Calculated properties

rSCAN predicts that Sc6In2O (Fm-3m) has a N(E) within ~0.2 eV of EF of 1.096 states/eV per atom.
HSE06 predicts that ordered BaZn2AlSi0.5Ge0.5 (Amm2) (-1.5% uniaxial strain along [001]) has a N(E) within ~0.2 eV of EF of 0.313 states/eV per atom.
PBEsol+D3(BJ) gives SnSTe (P63mc) (-1% uniaxial strain along [1-100]) a N(E) within ~0.2 eV of EF of 0.309 states/eV per atom.
revTPSS predicts that SrAlSi (Cmcm) (on the lattice of CaAlSi) has a N(E) within ~0.2 eV of EF of 0.499 states/eV per atom.
PBEsol predicts that Cd2SnPbGe2P2As2 (P1) (+0.8% biaxial strain in the (100) plane) has a N(E) within ~0.2 eV of EF of 0.133 states/eV per atom, a strain energy per atom of 0.811 meV per atom and an average in-plane stress (σxx + σyy)/2 (tensile > 0) of 0.669 GPa.
PBEsol predicts that CrMn2Ga (Fm-3m) (+2.4% biaxial strain in the (001) plane) (remark: doubtful) has a N(E) within ~0.2 eV of EF of 0.856 states/eV per atom, a mean Fermi velocity ⟨vF⟩ of 1.936 10⁵ m/s, a spin polarisation near the Fermi level of -81.58 %, a largest atomic spin magnetic moment of 1.020 μ_B, a strain energy per atom of 11.46 meV per atom and an average in-plane stress (σxx + σyy)/2 (tensile > 0) of 6.330 GPa.
LDA gives TiTa2NbC4 (Pmm2) a N(E) within ~0.2 eV of EF of 0.335 states/eV per atom.
r2SCAN gives Y2PdAuAl4 (Amm2) a N(E) within ~0.2 eV of EF of 0.239 states/eV per atom.
r²SCAN+SOC gives Ca6PtAg (Amm2) (+1.5% uniaxial strain along [010]) a N(E) within ~0.2 eV of EF of 0.690 states/eV per atom, a strain energy per atom of 0.537 meV per atom and a σ (uniaxial, tension positive) of 0.403 GPa.
r2SCAN gives BaSr2Cd (I4/mmm) (on the lattice of BaSr2Zn) a N(E) within ~0.2 eV of EF of 0.904 states/eV per atom.
optB88-vdW gives ordered Nb0.5Ta0.5S1.5Te0.5 (P3m1) a N(E) within ~0.2 eV of EF of 0.986 states/eV per atom.
HISS predicts that Zr3TaC (Pm-3m) has a N(E) within ~0.2 eV of EF of 0.869 states/eV per atom, a modulus of rigidity (Hill average) of 92.19 GPa, a Hill-averaged Young's modulus of 232.3 GPa, an elastic stiffness constant C11 of 280.4 GPa, an elastic stiffness constant C12 of 101.6 GPa and an elastic stiffness constant C44 of 94.10 GPa.
r2SCAN predicts that TaMoCuPt (Pmmm) has a N(E) within ~0.2 eV of EF of 0.841 states/eV per atom and a mean Fermi velocity ⟨vF⟩ of 4.073 10⁵ m/s.
r²SCAN+SOC predicts that LaCu2Ga3 (P6/mmm) (+1.6% biaxial strain in the (10-10) plane) has a N(E) within ~0.2 eV of EF of 0.281 states/eV per atom, a strain energy per atom of 4.833 meV per atom and an average in-plane stress (σxx + σyy)/2 (tensile > 0) of 2.758 GPa.
LAK gives VMnGa (I4mm) a N(E) within ~0.2 eV of EF of 0.892 states/eV per atom and a mean Fermi velocity ⟨vF⟩ of 2.617 10⁵ m/s.
r²SCAN+D3(BJ) gives ordered Ba0.5Ca0.5AuAg (P-3m1) (at 8 GPa) a N(E) within ~0.2 eV of EF of 0.298 states/eV per atom.
LDA+SOC predicts that YRhC2 (Amm2) (+1% uniaxial strain along [010]) has a N(E) within ~0.2 eV of EF of 0.207 states/eV per atom.
BEEF-vdW predicts that TaNbMo8 (Cmmm) (-1% biaxial strain in the (001) plane) has a N(E) within ~0.2 eV of EF of 0.496 states/eV per atom, a strain energy per atom of 4.250 meV per atom and an average in-plane stress (σxx + σyy)/2 (tensile > 0) of -3.984 GPa.
r2SCAN predicts that MgLa2Y (P4mm) has a N(E) within ~0.2 eV of EF of 1.269 states/eV per atom, a mean Fermi velocity ⟨vF⟩ of 2.757 10⁵ m/s, a directionally averaged bare plasma frequency of 3.329 eV, an in-plane Drude plasma frequency of 3.398 eV, an intraband plasma frequency ωp (E ∥ c) of 3.185 eV and an orientationally averaged ρλ figure of merit of 15.46 10⁻¹⁶ Ω m².
WC gives Zr2TaRh (P4/mmm) (on the lattice of Ti2TaRh) a N(E) within ~0.2 eV of EF of 0.778 states/eV per atom and a mean Fermi velocity ⟨vF⟩ of 4.558 10⁵ m/s.
rSCAN gives HfPt3 (Pm-3m) (on the lattice of VPt3) a N(E) within ~0.2 eV of EF of 0.083 states/eV per atom.
HSE12s predicts that YCoAl2 (Cmcm) has a N(E) within ~0.2 eV of EF of 0.551 states/eV per atom.
LDA predicts that Na2Ga2S3Se (R3m) has a N(E) within ~0.2 eV of EF of 0.676 states/eV per atom.
r2SCAN predicts that Mg2YSi2 (P4/mmm) (-0.8% biaxial strain in the (001) plane) has a N(E) within ~0.2 eV of EF of 0.320 states/eV per atom, a strain energy per atom of 1.387 meV per atom and an average in-plane stress (σxx + σyy)/2 (tensile > 0) of -1.414 GPa.
r²SCAN+rVV10 predicts that Ir2PdLi3 (Cmmm) has a N(E) within ~0.2 eV of EF of 0.765 states/eV per atom.
LDA gives Cu3Ni (Pm-3m) a N(E) within ~0.2 eV of EF of 0.528 states/eV per atom and a mean Fermi velocity ⟨vF⟩ of 4.511 10⁵ m/s.
PBEsol+SOC predicts that Fe2TaGe (Fm-3m) has a N(E) within ~0.2 eV of EF of 0.674 states/eV per atom, a largest atomic spin magnetic moment of 0.591 μ_B and a largest orbital moment magnitude on any atom of 0.006 μ_B.
HSE12 predicts that SrPd2Au4 (I4/mmm) has a N(E) within ~0.2 eV of EF of 0.218 states/eV per atom.
vdW-DF predicts that CaSc2Ir3 (P4/mmm) has a N(E) within ~0.2 eV of EF of 0.436 states/eV per atom.
AM05 gives IrRhZnAl (F-43m) a N(E) within ~0.2 eV of EF of 0.253 states/eV per atom and a mean Fermi velocity ⟨vF⟩ of 9.016 10⁵ m/s.
HSE06 gives LaAuGa6 (P4/mmm) a N(E) within ~0.2 eV of EF of 0.189 states/eV per atom.
HSE06 predicts that NbRu2Ga (Fm-3m) (on the lattice of VRu2Ga) has a N(E) within ~0.2 eV of EF of 0.022 states/eV per atom.